formula & space group & system & theory & calculated lowest direct band-gap energy E$_{dir}$ [eV] \\
\hline
B$_{3}$BiAsSb & #156 & - & HSE06@PBE & 1.124 \\
TiSiO$_{4}$ & #65 & +1.6% isotropic strain within the (001) plane & DFT (PBE) & 1.110 \\